First-principles data

transition-state theory on RPBE//r2SCAN+rVV10 predicts that the etch step (*Si)SiCl3 → *SiCl + SiCl2(g) (SiCl2 leaving) on Si(111) with one H bonded to every outermost Si atom (A = 1.15 nm² per surface cell) (remark: r2SCAN+rVV10 missed its lab check on barriers) has a log10 of the rate constant of crossing the barrier in s⁻¹ (25 °C) of -15.5, a log10 of the rate constant of crossing the barrier in s⁻¹ (250 °C) of -3.2 and a log10 of the rate constant of crossing the barrier in s⁻¹ (600 °C) of 3.4.